Computed values

Q: What does PBEsol give for ScGa2Al3N6 in Cm?
A: The average distance from Ga to its 4 nearest neighbors is 1.945 Å and the average distance from Sc to its 4 nearest neighbors is 2.050 Å.

Q: What does r2SCAN give for Cd2Al3GaSe8 in C2?
A: The average distance from Ga to its 4 nearest neighbors is 2.422 Å and the average distance from Al to its 4 nearest neighbors is 2.399 Å.

Q: What does PBE give for AlGa2Nb3N8 in Pm?
A: The average distance from Ga to its 4 nearest neighbors is 1.967 Å and the average distance from Al to its 4 nearest neighbors is 1.900 Å.

Task: estimate the r2SCAN result for In2GaBAlSb5 in C2.
Answer: average distance from Ga to its 4 nearest neighbors 2.702 Å and average distance from B to its 4 nearest neighbors 2.350 Å

Task: estimate the PBEsol result for InAlGa2As2Sb2 in Pm.
Answer: average distance from Ga to its 4 nearest neighbors 2.569 Å and average distance from Al to its 4 nearest neighbors 2.566 Å

Task: estimate the PBE+D3(BJ) result for In4AlGa3S3Se5 in Pm.
Answer: average distance from Ga to its 4 nearest neighbors 2.493 Å and average distance from Al to its 4 nearest neighbors 2.459 Å

Q: What does PBE give for Ga2AlAsSb2 in Cm?
A: The average distance from Ga to its 4 nearest neighbors is 2.616 Å.

Task: estimate the PBEsol result for InGa3PAs3 in Pm.
Answer: average distance from Ga to its 4 nearest neighbors 2.438 Å

Task: estimate the PBEsol result for Al3GaO6 in Cm.
Answer: average distance from Ga to its 4 nearest neighbors 1.957 Å and average distance from Al to its 4 nearest neighbors 1.818 Å

Q: What does PBE give for In3Ga2P3As2 in Cm?
A: The average distance from Ga to its 4 nearest neighbors is 2.460 Å.

Q: What does PBE give for Ga3Nb3N8 in Pm?
A: The average distance from Ga to its 4 nearest neighbors is 1.965 Å.

Q: What does PBE give for GaAl3N4 in Cm?
A: The average distance from Ga to its 4 nearest neighbors is 1.958 Å.

Task: estimate the PBE result for InGaAl2P3As in Cm.
Answer: average distance from Ga to its 4 nearest neighbors 2.407 Å and average distance from In to its 4 nearest neighbors 2.572 Å